- TaNb4Mn5 (P4/mmm), (101) surface, 11.9 Å film: r²SCAN average distance from each atom to its closest neighbor 2.526 Å, z_max − z_min of the slab's atomic positions 11.12 Å, separation of the closest pair of atoms 2.359 Å
- AuIn4Ni(101) (#123), slab thickness = 11.0 Å: r²SCAN average distance from each atom to its closest neighbor 2.678 Å, z_max − z_min of the slab's atomic positions 9.109 Å, separation of the closest pair of atoms 2.620 Å